DFT results

Calculations on Nb2CO [P-6m2] (+4.5% shear strain between [11-20] and [1-100]) with CHGNet 0.3.0 (machine-learned potential) yield a strain energy E_s of 3.543 meV per atom and a τ_shear of 1.973 GPa.
With rev-vdW-DF2, we obtain for ScGe2BiSe5 [P3m1] (+1% biaxial strain in the (0001) plane) a strain energy E_s of 1.106 meV per atom and an average of the two in-plane principal stresses (tension taken as positive) of 0.739 GPa.
Calculations on MnFe3 [Pm-3m] (+0.5% biaxial strain in the (001) plane) with MEAM (force field) yield a strain energy E_s of 0.198 meV per atom and an average of the two in-plane principal stresses (tension taken as positive) of 0.515 GPa.
Calculations on kyanite (Al2SiO5) [P-1] (+3% uniaxial strain along [001]) with rigid-ion Morse (force field) yield a strain energy E_s of 6.345 meV per atom and a tension-positive uniaxial stress of 7.364 GPa.